DFT results

Task: estimate the HSE06-D3(BJ)//r2SCAN+rVV10 with a ωB97M-V cluster correction result for the etch step (*CH2)(*O)2SiF + HF(g) + NH3(g) → (*CH2)(*O)SiF2 + *OH + NH3(g) (HF breaking the Si-O back bond, with NH3 as the proton's relay; CH2 in place of one of the site's O neighbours) on α-cristobalite SiO2(101) surface with 4.9 single silanols/nm² (lateral cell size: 1.63 nm²) (remark: not checked against measurements; a lower adsorbed state, with the proton already passed, may exist).
Answer: co-adsorption energy of both molecules before reaction (negative if bound) -1.37 eV

Q: What does HSE06-D3(BJ)//r2SCAN+rVV10 with a CCSD(T) cluster correction give for the etch step (*Si)GeH(OH)2 + HF(g) + H2O(g) → *SiH + GeHF(OH)2(g) + H2O(g) (HF breaking the last Ge-Si back bond, with H2O as the proton's relay) on Si(111) with a single hydrogen atom chemisorbed on each first-layer silicon atom (lateral cell size: 1.15 nm²) (remark: not checked against measurements)?
A: The co-adsorption energy of both molecules before reaction (negative if bound) is -0.95 eV, the reaction energy (from the separated reactants to the separated products) is -0.17 eV, the reaction energy (from the separated reactants to the adsorbed products, before desorption) is -0.84 eV and the desorption energy of both gaseous products is 0.67 eV.

Task: estimate the RPBE//r2SCAN+rVV10 result for the etch step (*N)3Si(NH2) + HF(g) + H2O(g) → (*N)3SiF + H2O(g) + NH3(g) (HF replacing NH2, with H2O as the proton's relay) on Si3N4 (amorphous, surface NH2: 4.3 nm⁻², surface NH: 4.3 nm⁻²) (at the Si atom initially coordinated to four N atoms at 1.73, 1.73, 1.79 and 1.79 Å, breaking the 1.73 Å bond, 1.16 nm² supercell) (remark: not checked against measurements; one patch of a glass that a learned potential made; one site of one small amorphous model; the surface is metastable, as it has a lower form).
Answer: co-adsorption energy of both molecules before reaction (negative if bound) -1.02 eV

Q: What does RPBE//r2SCAN+rVV10 give for the etch step (*Ge)(*GeH)(*Si)SiF + HF(g) + H2O(g) → (*Ge)(*Si)SiF2 + *GeH2 + H2O(g) (HF breaking the Si-Ge dimer bond, with H2O as the proton's relay) on Si0.5Ge0.5(100)-(2×1), with one H on each dimer atom (at a site where one Si atom starts bonded to F at 1.61, Si at 2.36, Ge at 2.39, Ge at 2.45 Å, 1.22 nm² cell) (remark: not checked against measurements; one random arrangement of the alloy)?
A: The co-adsorption energy of both molecules before reaction (negative if bound) is -0.25 eV, the reaction energy (from the separated reactants to the separated products) is -0.93 eV, the reaction energy (from the separated reactants to the adsorbed products, before desorption) is -0.89 eV and the desorption energy of the gaseous product is -0.04 eV.

Q: What does rev-vdW-DF2//r2SCAN+rVV10 give for the etch step *Hf + *NH2 + HF(g) + H2O(g) → *Hf-F + H2O(g) + NH3(g) (HF turning NH2 into NH3, with H2O as the proton's relay) on monoclinic HfO2(001) after amination, with 3.8 bridging NH2 and 3.8 bridging OH per nm² (in-plane supercell area: 1.06 nm2) (remark: not checked against measurements; the surface is metastable, as it has a lower form)?
A: The co-adsorption energy of both molecules before reaction (negative if bound) is -1.03 eV, the reaction energy (from the separated reactants to the separated products) is -0.32 eV, the reaction energy (from the separated reactants to the separated products, at the best site found) is -1.03 eV and the reaction energy (from the separated reactants to the adsorbed products, before desorption) is -1.95 eV.